| Formula | Symmetry | Case | Method | Remark | Result |
|---|---|---|---|---|---|
| luzonite-type Ga<sub>3</sub>AlAs<sub>4</sub> | - | substitutional Ag impurity at the Al site, atomically ordered alloy, each species in equilibrium with its pure elemental phase | r2SCAN with HSE06 band edges | not checked against measurements | formation energy (E<sub>F</sub> = E<sub>g</sub>/2) 2.66 eV; ground-state defect charge for E<sub>F</sub> − E<sub>V</sub> = E<sub>g</sub>/2 -1 e |
| Ga<sub>3</sub>AlP<sub>4</sub> | P-43m | substitutional S impurity at the P site, atomically ordered alloy, each species in equilibrium with its pure elemental phase | HSE06 hybrid DFT | not checked against measurements | formation energy (E<sub>F</sub> = E<sub>g</sub>/2) -0.20 eV; ground-state defect charge for E<sub>F</sub> − E<sub>V</sub> = E<sub>g</sub>/2 1 e; ΔE<sub>f</sub>(q = +1) with the Fermi energy at the VBM -1.35 eV |
| AlSb | F-43m | substitutional Bi impurity at the Sb site, μ<sub>i</sub> = μ<sub>i</sub>(pure element) for every species | r2SCAN+rVV10 with HSE06 band edges | not checked against measurements | formation energy (E<sub>F</sub> = E<sub>g</sub>/2) 0.55 eV; ground-state defect charge for E<sub>F</sub> − E<sub>V</sub> = E<sub>g</sub>/2 0.00 e |
| InAl<sub>3</sub>As<sub>4</sub> | P-43m | substitutional Ba impurity at the In site, atomically ordered alloy, each species in equilibrium with its pure elemental phase | HSE06 hybrid DFT | not checked against measurements | formation energy (E<sub>F</sub> = E<sub>g</sub>/2) 1.31 eV; ground-state defect charge for E<sub>F</sub> − E<sub>V</sub> = E<sub>g</sub>/2 -1 e; ΔE<sub>f</sub>(q = +2) with the Fermi energy at the VBM 1.06 eV; ΔE<sub>f</sub>(q = +1) with the Fermi energy at the VBM 1.13 eV; ΔE<sub>f</sub>(q = 0) with the Fermi energy at the VBM 1.53 eV; ΔE<sub>f</sub>(q = -1) with the Fermi energy at the VBM 2.39 eV |
| Ge<sub>4</sub>Se<sub>3</sub>S | P-1 | substitutional N impurity at the S site, atomically ordered alloy, each species in equilibrium with its pure elemental phase | HSE06 hybrid DFT | a lower state may be missing; not checked against measurements | formation energy (E<sub>F</sub> = E<sub>g</sub>/2) 1.67 eV; ground-state defect charge for E<sub>F</sub> − E<sub>V</sub> = E<sub>g</sub>/2 -1 e; ΔE<sub>f</sub>(q = 0) with the Fermi energy at the VBM 2.26 eV; ΔE<sub>f</sub>(q = -1) with the Fermi energy at the VBM 2.40 eV |
| MgZnO2 | Pmc21 | Fe on Zn's site, an ordered alloy, with the pure elements as reservoirs | rev-vdW-DF2 with HSE06 band edges | not checked against measurements | formation energy (E<sub>F</sub> = E<sub>g</sub>/2) 0.17 eV; ground-state defect charge for E<sub>F</sub> − E<sub>V</sub> = E<sub>g</sub>/2 1 e |
| Al<sub>2</sub>SbAs | P-4m2 | substitutional W impurity at the Al site, atomically ordered alloy, each species in equilibrium with its pure elemental phase | HSE06 hybrid DFT | a hybrid suits this metal reservoir poorly; not checked against measurements | formation energy (E<sub>F</sub> = E<sub>g</sub>/2) 3.96 eV; ground-state defect charge for E<sub>F</sub> − E<sub>V</sub> = E<sub>g</sub>/2 1 e; ΔE<sub>f</sub>(q = +1) with the Fermi energy at the VBM 3.29 eV; ΔE<sub>f</sub>(q = 0) with the Fermi energy at the VBM 4.05 eV |
| Zn<sub>4</sub>SeS<sub>3</sub> | P-43m | Ru in an interstitial position, atomically ordered alloy, each species in equilibrium with its pure elemental phase | r2SCAN with HSE06 band edges | a lower state may be missing; not checked against measurements | formation energy (E<sub>F</sub> = E<sub>g</sub>/2) 3.50 eV; ground-state defect charge for E<sub>F</sub> − E<sub>V</sub> = E<sub>g</sub>/2 1 e |
| monoclinic HfO<sub>2</sub> | - | substitutional Ce impurity at the Hf site, μ<sub>i</sub> = μ<sub>i</sub>(pure element) for every species | HSE06 hybrid DFT | a hybrid suits this metal reservoir poorly; not checked against measurements | formation energy (E<sub>F</sub> = E<sub>g</sub>/2) 0.64 eV; ground-state defect charge for E<sub>F</sub> − E<sub>V</sub> = E<sub>g</sub>/2 0.00 e; ΔE<sub>f</sub>(q = 0) with the Fermi energy at the VBM 0.64 eV; ΔE<sub>f</sub>(q = -1) with the Fermi energy at the VBM 4.27 eV |
| cubic La<sub>2</sub>O<sub>3</sub> | Ia-3 | N in an interstitial position, μ<sub>i</sub> = μ<sub>i</sub>(pure element) for every species | r2SCAN with HSE06 band edges | a lower state may be missing; not checked against measurements | formation energy (E<sub>F</sub> = E<sub>g</sub>/2) 3.22 eV; ground-state defect charge for E<sub>F</sub> − E<sub>V</sub> = E<sub>g</sub>/2 0.00 e |
| rhombohedral YOF | - | substitutional Pt impurity at the Y site, μ<sub>i</sub> = μ<sub>i</sub>(pure element) for every species | HSE06 hybrid DFT | a hybrid suits this metal reservoir poorly; not checked against measurements | formation energy (E<sub>F</sub> = E<sub>g</sub>/2) 9.53 eV; ground-state defect charge for E<sub>F</sub> − E<sub>V</sub> = E<sub>g</sub>/2 -1 e; ΔE<sub>f</sub>(q = +3) with the Fermi energy at the VBM 7.49 eV; ΔE<sub>f</sub>(q = +2) with the Fermi energy at the VBM 7.99 eV; ΔE<sub>f</sub>(q = +1) with the Fermi energy at the VBM 9.30 eV; ΔE<sub>f</sub>(q = 0) with the Fermi energy at the VBM 10.88 eV |
| rhombohedral Bi<sub>2</sub>Se<sub>3</sub> | R-3m | Ni in an interstitial position, μ<sub>i</sub> = μ<sub>i</sub>(pure element) for every species | r2SCAN+rVV10 with HSE06 band edges | a lower state may be missing; not checked against measurements | formation energy (E<sub>F</sub> = E<sub>g</sub>/2) 0.45 eV; ground-state defect charge for E<sub>F</sub> − E<sub>V</sub> = E<sub>g</sub>/2 2 e |
| Al<sub>4</sub>Sb<sub>3</sub>As | P-43m | substitutional P impurity at the As site, atomically ordered alloy, each species in equilibrium with its pure elemental phase | HSE06 hybrid DFT | not checked against measurements | formation energy (E<sub>F</sub> = E<sub>g</sub>/2) -0.04 eV; ground-state defect charge for E<sub>F</sub> − E<sub>V</sub> = E<sub>g</sub>/2 0.00 e; ΔE<sub>f</sub>(q = 0) with the Fermi energy at the VBM -0.04 eV |
| MgZnSe<sub>2</sub> | P-4m2 | substitutional vanadium impurity at the Mg site, atomically ordered alloy, each species in equilibrium with its pure elemental phase | HSE06 hybrid DFT | a hybrid suits this metal reservoir poorly; not checked against measurements | formation energy (E<sub>F</sub> = E<sub>g</sub>/2) 0.84 eV; ground-state defect charge for E<sub>F</sub> − E<sub>V</sub> = E<sub>g</sub>/2 1 e; ΔE<sub>f</sub>(q = +1) with the Fermi energy at the VBM -0.63 eV; ΔE<sub>f</sub>(q = 0) with the Fermi energy at the VBM 0.97 eV |
| wurtzite CdSe | P6<sub>3</sub>mc | substitutional Bi impurity at the Cd site, μ<sub>i</sub> = μ<sub>i</sub>(pure element) for every species | r2SCAN+rVV10 with HSE06 band edges | not checked against measurements | formation energy (E<sub>F</sub> = E<sub>g</sub>/2) 1.17 eV; ground-state defect charge for E<sub>F</sub> − E<sub>V</sub> = E<sub>g</sub>/2 1 e |
| GaAlSb<sub>2</sub> | P-4m2 | substitutional Br impurity at the Sb site, atomically ordered alloy, each species in equilibrium with its pure elemental phase | r2SCAN+rVV10 with HSE06 band edges | not checked against measurements | formation energy (E<sub>F</sub> = E<sub>g</sub>/2) 0.86 eV; ground-state defect charge for E<sub>F</sub> − E<sub>V</sub> = E<sub>g</sub>/2 2 e |
| zinc-blende AlP | F-43m | Bi on Al's site, with the pure elements as reservoirs | r2SCAN with HSE06 band edges | not checked against measurements | formation energy (E<sub>F</sub> = E<sub>g</sub>/2) 3.11 eV; ground-state defect charge for E<sub>F</sub> − E<sub>V</sub> = E<sub>g</sub>/2 1 e |
| tetragonal perovskite PbTiO<sub>3</sub> | - | substitutional Li impurity at the Ti site, μ<sub>i</sub> = μ<sub>i</sub>(pure element) for every species | rev-vdW-DF2 with HSE06 band edges | not checked against measurements | formation energy (E<sub>F</sub> = E<sub>g</sub>/2) 4.48 eV; ground-state defect charge for E<sub>F</sub> − E<sub>V</sub> = E<sub>g</sub>/2 -3 e |
| zinc-blende InP | F-43m | Cu on In's site, with the pure elements as reservoirs | rev-vdW-DF2 with HSE06 band edges | not checked against measurements | formation energy (E<sub>F</sub> = E<sub>g</sub>/2) 1.37 eV; ground-state defect charge for E<sub>F</sub> − E<sub>V</sub> = E<sub>g</sub>/2 -1 e |
| MgZn<sub>7</sub>Se<sub>8</sub> | F-43m | Ti in an interstitial position, atomically ordered alloy, each species in equilibrium with its pure elemental phase | HSE06 hybrid DFT | a lower state may be missing; a hybrid suits this metal reservoir poorly; not checked against measurements | formation energy (E<sub>F</sub> = E<sub>g</sub>/2) 0.53 eV; ground-state defect charge for E<sub>F</sub> − E<sub>V</sub> = E<sub>g</sub>/2 2 e; ΔE<sub>f</sub>(q = +3) with the Fermi energy at the VBM -2.21 eV; ΔE<sub>f</sub>(q = +2) with the Fermi energy at the VBM -1.97 eV; ΔE<sub>f</sub>(q = +1) with the Fermi energy at the VBM -0.31 eV |
| Dy2O3 | Ia-3 | interstitial H, with the pure elements as reservoirs | r2SCAN with HSE06 band edges | a lower state may be missing; the guest's 4f shell is frozen; not checked against measurements | formation energy (E<sub>F</sub> = E<sub>g</sub>/2) 0.02 eV |
| BiSbTe3 | P2/m | Mg on Sb's site, an ordered alloy, with the pure elements as reservoirs | r2SCAN+rVV10 with HSE06 band edges | an unsure finite-size correction; not checked against measurements | formation energy (E<sub>F</sub> = E<sub>g</sub>/2) -1.66 eV; ground-state defect charge for E<sub>F</sub> − E<sub>V</sub> = E<sub>g</sub>/2 -1 e |
| GaAl<sub>7</sub>N<sub>8</sub> | Cm | substitutional Gd impurity at the Ga site, atomically ordered alloy, each species in equilibrium with its pure elemental phase | rev-vdW-DF2 with HSE06 band edges | not converged with the cell's size; the guest's 4f shell is frozen; not checked against measurements | formation energy (E<sub>F</sub> = E<sub>g</sub>/2) 0.25 eV; ground-state defect charge for E<sub>F</sub> − E<sub>V</sub> = E<sub>g</sub>/2 0.00 e |
| CuAu-ordered GaAlAs2 | P-4m2 | Ce on Al's site, an ordered alloy, with the pure elements as reservoirs | rev-vdW-DF2 with HSE06 band edges | not checked against measurements | formation energy (E<sub>F</sub> = E<sub>g</sub>/2) 1.29 eV; ground-state defect charge for E<sub>F</sub> − E<sub>V</sub> = E<sub>g</sub>/2 0.00 e |